First-principles data

Within r2SCAN meta-GGA, In2BAs2Sb [Imm2, No. 44] is found to have a crystal density of 5.761 g/cc, a mean nearest-neighbour (NN) spacing of 2.316 Å, a unit-cell parameter a of 4.070 Å, a b-axis length of 12.15 Å, a lattice parameter c of 5.967 Å and an average In-site bond length (4 nearest neighbors) of 2.680 Å. Nb3VNi4 [I4mm, No. 107] was studied in r2SCAN meta-GGA, where its crystal density equals 8.514 g/cc, its mean nearest-neighbour (NN) spacing equals 2.533 Å, its unit-cell parameter a equals 4.397 Å, its lattice parameter c equals 11.39 Å, its average distance between Nb and its 14 nearest neighbours equals 2.838 Å and its average distance between V and its 14 nearest neighbours equals 2.819 Å. Rb2AlF6 [P-3m1, No. 164] was studied in DFT (PBEsol), where its crystal density equals 3.705 g/cc, its mean nearest-neighbour (NN) spacing equals 2.060 Å, its unit-cell parameter a equals 5.815 Å, its lattice parameter c equals 4.773 Å and its average Rb-site bond length (12 nearest neighbors) equals 2.985 Å. Within r2SCAN meta-GGA, CuAgGa2Se2Te2 [P1, No. 1] is found to have a crystal density of 5.773 g/cc, a mean nearest-neighbour (NN) spacing of 2.501 Å, a unit-cell parameter a of 5.974 Å, a b-axis length of 5.983 Å, a lattice parameter c of 7.134 Å and an average Ga-site bond length (4 nearest neighbors) of 2.542 Å.